{"compound": "ordered Ga0.5Al0.5N", "space_group": "#160", "system": "+3% (11-20) biaxial strain", "method": "PBEsol", "ε⊥ (normal to the (11-20) plane) [%]": -1.390}
{"compound": "zirconium thallium carbide Zr2TlC", "space_group": "#194", "system": "+1.5% (11-20) biaxial strain", "method": "PBEsol", "ε⊥ (normal to the (11-20) plane) [%]": -0.707}
{"compound": "Ga2Al2SbAs3", "space_group": "#160", "system": "+1.5% (11-20) biaxial strain", "method": "PBEsol", "ε⊥ (normal to the (11-20) plane) [%]": -0.841}
{"compound": "vanadium niobium nitride VNbN2", "space_group": "#187", "system": "+3% (11-20) biaxial strain", "method": "PBE", "ε⊥ (normal to the (11-20) plane) [%]": -1.691}